## the reaction MoCl4* + H* → MoCl3* + HCl* on Mo(321) precovered with 10.8 H per nm², 1.11 nm² cell
harmonic transition-state theory on r²SCAN+rVV10//rev-vdW-DF2 results
remark: the same calculation in rev-vdW-DF2 missed its lab check on clean surfaces' barriers; an adsorbed state may be short-lived; it may split as it lands; the layer rearranges into a higher form than its reference, and a lower one may exist; only an estimate, as no saddle converged; may be too fast, as any rise to the separated fragments isn't counted
log10 of the forward reaction rate per site in s⁻¹ at unit coverages and 200 °C: -9.4
log10 of the forward reaction rate per site in s⁻¹ at unit coverages and 300 °C: -5.2
log10 of the forward reaction rate per site in s⁻¹ at unit coverages and 400 °C: -2.2

## the reaction SiH4* → SiH3* + H* on Si-terminated Mo3Si(110) precovered with 6.7 I per nm², 1.35 nm² cell
harmonic transition-state theory on rev-vdW-DF2 results
remark: this method missed its lab check on clean surfaces' barriers; an adsorbed state may be short-lived; the layer rearranges into a higher form than its reference, and a lower one may exist
lg(k_fwd/s⁻¹) at 200 °C: 2.2
lg(k_fwd/s⁻¹) at 300 °C: 3.6
lg(k_fwd/s⁻¹) at 400 °C: 4.6

## Ta(CH3)3Cl2* → Ta(CH2)(CH3)2Cl2* + H* over Si-terminated TaSi2(10-12) in the presence of 3.9 N(CH3)2 per nm², 1.53 nm² cell
harmonic transition-state theory on optB88-vdW//rev-vdW-DF2 results
remark: the same calculation in rev-vdW-DF2 missed its lab check on clean surfaces' barriers; the surface itself rearranges; the layer rearranges into a higher form than its reference, and a lower one may exist; getting through the layer probably has a higher barrier; may be too fast, as any rise to the separated fragments isn't counted
lg(k_fwd/s⁻¹) at 200 °C: -11.6
lg(k_fwd/s⁻¹) at 300 °C: -8.2
lg(k_fwd/s⁻¹) at 400 °C: -5.8
log10 γ (reaction probability per gas-phase collision with the surface, no blocking by the layer, 300 °C): -19.9

## reaction Ni(tmeda)Cl2* + Al(CH3)2* → Ni(tmeda)Cl* + Al(CH3)2Cl* on Ni(111), tmeda: tetramethylethylenediamine
harmonic transition-state theory on r²SCAN+rVV10//rev-vdW-DF2 results
remark: the same calculation in rev-vdW-DF2 missed its lab check on barriers; the path may rise further; only an estimate, as no saddle converged
log10 of the forward reaction rate per site in s⁻¹ at unit coverages and 200 °C: 13.0
log10 of the forward reaction rate per site in s⁻¹ at unit coverages and 300 °C: 13.1
log10 of the forward reaction rate per site in s⁻¹ at unit coverages and 400 °C: 13.1

## reaction Ru(chd)* → Ru(cyclo[CH2CHCHCHCHCH])* + H* on Ru(10-15) precovered with 13.3 O per nm², 1.35 nm² cell, chd: 1,3-cyclohexadiene
harmonic transition-state theory on RPBE//rev-vdW-DF2 results
remark: the layer rearranges into a higher form than its reference, and a lower one may exist; the barrier may be too high, as the path starts above the reactants' lowest state; the search may have missed a lower arrangement of the layer; the barrier may be too low, as DFT didn't follow the whole path
lg(k_fwd/s⁻¹) at 200 °C: 3.8
lg(k_fwd/s⁻¹) at 300 °C: 5.5
lg(k_fwd/s⁻¹) at 400 °C: 6.6
log10 of the backward rate constant in site⁻¹ s⁻¹ at 300 °C and unit coverages: 13.1

## the reaction AlH(N(CH3)2)* → AlH* + N(CH3)2* on Al-terminated Ni2Al3(10-11)
harmonic transition-state theory on r²SCAN+rVV10//rev-vdW-DF2 results
remark: the same calculation in rev-vdW-DF2 missed its lab check on barriers
lg(k_fwd/s⁻¹) at 200 °C: 5.2
lg(k_fwd/s⁻¹) at 300 °C: 6.6
lg(k_fwd/s⁻¹) at 400 °C: 7.6
log10 of the backward rate constant in site⁻¹ s⁻¹ at 300 °C and unit coverages: 4.8

## the reaction SiCl4* → SiCl3* + Cl* on Ni/Si-terminated NiSi(111) precovered with 2.6 PF3 per nm², 1.16 nm² cell
harmonic transition-state theory on optB88-vdW//rev-vdW-DF2 results
remark: the same calculation in rev-vdW-DF2 missed its lab check on clean surfaces' barriers; may be too fast, as any rise to the separated fragments isn't counted
lg(k_fwd/s⁻¹) at 200 °C: 4.4
lg(k_fwd/s⁻¹) at 300 °C: 5.7
lg(k_fwd/s⁻¹) at 400 °C: 6.6
log10 γ (reaction probability per gas-phase collision with the surface, no blocking by the layer, 300 °C): -5.6

## reaction Ti(N(CH3)2)2Cl2* → Ti(N(CH3)2)2Cl* + Cl* on Si-terminated C54-TiSi2(111) precovered with 7.3 CH3 per nm², 1.36 nm² cell
harmonic transition-state theory on rev-vdW-DF2 results
remark: this method missed its lab check on clean surfaces' barriers; the surface itself rearranges; the layer rearranges into a lower form than its reference; an adsorbed state may be short-lived; the layer has a lower arrangement that the search missed; counts from the reactant's rearranged layer; the top may be too high, as its layer is in a higher form than the reactant's; may include a further rebuilding of the surface; may be too fast, as any rise to the separated fragments isn't counted
lg(k_fwd/s⁻¹) at 200 °C: -5.2
lg(k_fwd/s⁻¹) at 300 °C: -2.4
lg(k_fwd/s⁻¹) at 400 °C: -0.4

## dissociation of adsorbed SiHBr into adsorbed SiBr and H on Mo/Si-terminated tetragonal MoSi2(110)
harmonic transition-state theory on rev-vdW-DF2 results
remark: this method missed its lab check on barriers; only an estimate, as no saddle converged
lg(k_fwd/s⁻¹) at 200 °C: 9.5
lg(k_fwd/s⁻¹) at 300 °C: 10.1
lg(k_fwd/s⁻¹) at 400 °C: 10.5
log10 of the backward rate constant in site⁻¹ s⁻¹ at 300 °C and unit coverages: 8.8

## reaction Al(Me-amd)I2* → Al(Me-amd)I* + I* on Al-terminated NiAl(100), Me-amd: N,N'-dimethylacetamidinate
harmonic transition-state theory on RPBE//rev-vdW-DF2 results
remark: a bond is so stretched that an adsorbate may be little more than its pieces; close to its periodic image, so may depend on the cell's size; no saddle was found on the path
lg(k_fwd/s⁻¹) at 200 °C: 11.3
lg(k_fwd/s⁻¹) at 300 °C: 11.7
lg(k_fwd/s⁻¹) at 400 °C: 11.9

## the reaction SiBrCH3* → CH3* + SiBr* on Si-terminated Mo5Si3(110)
harmonic transition-state theory on optB88-vdW//rev-vdW-DF2 results
remark: the same calculation in rev-vdW-DF2 missed its lab check on barriers
lg(k_fwd/s⁻¹) at 200 °C: -4.2
lg(k_fwd/s⁻¹) at 300 °C: -1.2
lg(k_fwd/s⁻¹) at 400 °C: 0.9
log10 of the backward rate constant in site⁻¹ s⁻¹ at 300 °C and unit coverages: 2.3

## the reaction NH3* + F* → NH2* + HF* on Pt(111)
harmonic transition-state theory on RPBE//rev-vdW-DF2 results
remark: a lower minimum lies just before the saddle
log10 of the forward reaction rate per site in s⁻¹ at unit coverages and 200 °C: 8.8
log10 of the forward reaction rate per site in s⁻¹ at unit coverages and 300 °C: 9.4
log10 of the forward reaction rate per site in s⁻¹ at unit coverages and 400 °C: 9.9

## the reaction CH2CH* + O* → CH2C* + OH* on Ir(100)
harmonic transition-state theory on optB88-vdW//rev-vdW-DF2 results
remark: the same calculation in rev-vdW-DF2 missed its lab check on barriers
log10 of the forward reaction rate per site in s⁻¹ at unit coverages and 200 °C: 5.5
log10 of the forward reaction rate per site in s⁻¹ at unit coverages and 300 °C: 6.8
log10 of the forward reaction rate per site in s⁻¹ at unit coverages and 400 °C: 7.8
log10 of the backward rate constant in site⁻¹ s⁻¹ at 300 °C and unit coverages: 5.2

## ALD surface step RuH* + H* → Ru* + H2* on the Al/Ru-terminated RuAl(110) slab
harmonic transition-state theory on RPBE//rev-vdW-DF2 results
remark: the path's real top is probably higher; only an estimate, as no saddle converged
log10 of the forward reaction rate per site in s⁻¹ at unit coverages and 200 °C: 3.3
log10 of the forward reaction rate per site in s⁻¹ at unit coverages and 300 °C: 5.0
log10 of the forward reaction rate per site in s⁻¹ at unit coverages and 400 °C: 6.2
log10 of the backward rate constant in site⁻¹ s⁻¹ at 300 °C and unit coverages: 6.5

## Cu(C2H5)* → Cu(C2H4)* + H* on Al/Cu-terminated θ-CuAl2(101)
harmonic transition-state theory on optB88-vdW//rev-vdW-DF2 results
remark: the same calculation in rev-vdW-DF2 missed its lab check on barriers
lg(k_fwd/s⁻¹) at 200 °C: 2.7
lg(k_fwd/s⁻¹) at 300 °C: 4.5
lg(k_fwd/s⁻¹) at 400 °C: 5.8
log10 of the backward rate constant in site⁻¹ s⁻¹ at 300 °C and unit coverages: 6.5

## the reaction SiF* + H* → HF* + Si* on Rh(100)
harmonic transition-state theory on optB88-vdW//rev-vdW-DF2 results
remark: the same calculation in rev-vdW-DF2 missed its lab check on barriers
log10 of the forward reaction rate per site in s⁻¹ at unit coverages and 200 °C: -10.0
log10 of the forward reaction rate per site in s⁻¹ at unit coverages and 300 °C: -6.0
log10 of the forward reaction rate per site in s⁻¹ at unit coverages and 400 °C: -3.2
log10 of the backward rate constant in site⁻¹ s⁻¹ at 300 °C and unit coverages: 9.3